Within r2SCAN+rVV10, the Ti-Ni-Zn compound Ti$_{2}$NiZn$_{5}$ (I4/mmm) (ε$_{biax}$ = -0.5% in the (110) plane) is found to have a V/N of 13.7 Å^3/atom.